First-principles data

According to MS2, m-HfO₂ has a calculated band gap Eg of 4.18 eV. When it is measured, the band gap is 6.0 eV (monoclinic, approximate).
At the DFT (PBEsol) level, rock-salt ScP (Fm3̄m, No. 225) (remark: without LO-TO splitting) shows a maximum zone-center phonon frequency (no LO-TO splitting) of 323 cm-1.
At the SevenNet-l3i5 (machine-learned potential) level, rock-salt ScN (-1.6% uniaxial strain parallel to [110]) shows an E(ε) − E(0) of 3.252 meV atom⁻¹ and a stress along the uniaxial loading direction (positive for tension) of -5.731 GPa.
At the DFT (PBE) level, cubic SrTiO3 (Pm-3m) (-1.5% biaxial strain in the (001) plane) shows a lowest ω_opt(Γ) (< 0 if imaginary) of -173.5 cm-1 and a relative permittivity εr (electronic contribution, averaged over directions) of 6.291. Measurements on unstrained SrTiO3 (Pm-3m) find an electronic permittivity of 6.1 (from refractive index squared).
At the PET-OMat-S (machine-learned potential) level, Co₃Mn (Pm3̄m, No. 221) (at the lattice parameters of MnZn₃) (remark: without LO-TO splitting) shows a maximum zone-center phonon frequency (no LO-TO splitting) of 218 cm-1.
At the RPBE level, WMoYCsO₈ (P3m1, No. 156) shows a volume per atom of 24.5 A^3/atom.
According to GFN1-xTB (tight binding), ReMo₃S₈ (Pm, No. 6) (biaxially strained by +1.6% in the (001) plane, cell otherwise fixed) (remark: doubtful: it relaxed to a cell whose proportions differ from the given one's by over 8%) has a DOS within ~0.4 eV of EF of 0.233 states/eV per atom, an E(ε) − E(0) of 5.016 meV atom⁻¹ and an average in-plane stress (tensile positive) of 2.835 GPa.
According to HSE06 hybrid DFT, orthorhombic PVO₄ (Cmcm, No. 63) ((001)-layered antiferromagnetic order) has a calculated band gap Eg of 3.32 eV.
At the DFT (PBE) level, Ru3MnO8 (C2/m) (+3% biaxial strain in the (001) plane) shows a distance from O to its farthest first-shell neighbor of 2.021 Å and a (001) out-of-plane strain of -4.108 %.
According to DFT (PBEsol), WTaTi₂N₄ (P3m1, No. 156) (biaxially strained by +3% in the (0001) plane, cell otherwise fixed) has a DOS within ~0.2 eV of EF of 0.442 states/eV per atom, an E(ε) − E(0) of 41.17 meV atom⁻¹ and an average in-plane stress (tensile positive) of 20.86 GPa.
According to GFN1-xTB (tight binding), Al₅Ga₂As₇ (C2, No. 5) has a volume per atom of 22.3 A^3/atom.
According to DFT (PBEsol), In4AlSb5 (Imm2) has a distance from In to its farthest first-shell neighbor of 2.828 Å.